Simulation summary

## rhombohedral ordered NaTa₀.₅Nb₀.₅O₃ (R3)
DFT-LDA results
electron effective mass: 0.60 m_e

## orthorhombic ScB₅N₆ (Amm2)
PBE+D3(BJ) results
electron effective mass: 0.68 m_e

## rhombohedral ordered MgZr₀.₅Hf₀.₅S₃ (R3)
DFT (PBE) results
electron effective mass: 0.99 m_e

## tetragonal ZrGeO₄ (P4/nbm)
r2SCAN meta-GGA results
electron effective mass: 1.16 m_e

## cubic ZrPtGe (F4̄3m)
DFT (PBE) results
electron effective mass: 1.13 m_e

## B5Sb3As2 (Imm2)
r2SCAN meta-GGA results
electron effective mass: 0.29 m_e

## monoclinic WSSe (Cm), under biaxial strain of -1.6% in the (100) plane
PBE+D3(BJ) results
remark: doubtful
electron effective mass: 0.44 m_e

## tetragonal HfSn₅N₈ (I4̄)
r2SCAN meta-GGA results
electron effective mass: 0.14 m_e

## Ag2TeO3 (C2/m)
DFT (PBE) results
electron effective mass: 0.84 m_e

## delafossite AgTaN₂ (R3̄m)
DFT (PBE) results
electron effective mass: 0.35 m_e

## monoclinic Ga₂Al₂SiO₈ (Cm), under biaxial strain of +0.75% in the (001) plane
mBJ results
electron effective mass: 0.44 m_e

## KInP2S7 (C2)
optB88-vdW results
electron effective mass: 1.18 m_e

## Zr2TiGeO8 (Cm), at 20 GPa
LAK results
remark: doubtful
electron effective mass: 1.83 m_e

## PbZnS2 (P-6m2)
vdW-DF-cx results
remark: doubtful
electron effective mass: 0.25 m_e

## rhombohedral Li₂ZrTeO₆ (R3)
DFT (PBE) results
electron effective mass: 0.78 m_e

## monoclinic In₂GeSiO₇ (Cm)
r2SCAN meta-GGA results
electron effective mass: 0.32 m_e

## trigonal AlYO₃ (P3m1)
PBE+D3(BJ) results
electron effective mass: 0.38 m_e

## BaSr2TiCrO8 (R3m)
DFT (PBEsol) results
remark: doubtful
electron effective mass: 5.66 m_e

## orthorhombic ordered Zn₀.₇₅Hg₀.₂₅S₀.₅Se₀.₅ (Pmm2)
DFT (PBE) results
electron effective mass: 0.08 m_e

## trigonal Cs₃SbAsI₉ (P3m1)
PBE+D3(BJ) results
electron effective mass: 0.23 m_e

## tetragonal ordered Hf₀.₂₅Zr₀.₅Ti₀.₂₅O₂ (P4̄2m), under biaxial strain of -1.5% in the (001) plane
DFT (PBE) results
remark: doubtful
electron effective mass: 2.32 m_e

## orthorhombic ordered Hf₀.₂₅Ti₀.₇₅O₂ (C222), uniaxial strain ∥ [100]: +0.75%
GFN1-xTB (tight binding) results
remark: doubtful
electron effective mass: 1.20 m_e

## ScSbTe3 (P3m1)
DFT-LDA results
electron effective mass: 1.58 m_e

## orthorhombic AlB₃N₄ (Imm2), at 4 gigapascals
PBE+D3(BJ) results
electron effective mass: 0.49 m_e

## monoclinic ordered Ge₀.₂₅Si₀.₇₅O₂ (C2/m), +2% equibiaxial strain in (100), other strain components zero
WC results
electron effective mass: 0.41 m_e

## monoclinic CuInBr₄ (C2/m), at 2 gigapascals
GLLB-SC results
remark: doubtful
electron effective mass: 0.71 m_e

## monoclinic CaCdSi₂O₆ (C2/c)
r2SCAN meta-GGA results
electron effective mass: 0.43 m_e

## hexagonal Gd₂O₃ (P3̄m1)
DFT (PBEsol) results
remark: doubtful
electron effective mass: 3.13 m_e

## rhombohedral ordered ZnSn₀.₅Ge₀.₅O₃ (R3)
DFT-LDA results
electron effective mass: 0.21 m_e

## BaSrTi2O6 (Fm-3m)
r2SCAN meta-GGA results
electron effective mass: 0.62 m_e

## monoclinic Al₃B₄N₇ (Cm), at 4 gigapascals
r2SCAN+rVV10 results
electron effective mass: 0.55 m_e

## SnS₂, ultrathin sheet
PBEsol+D3(BJ) results
electron effective mass: 0.35 m_e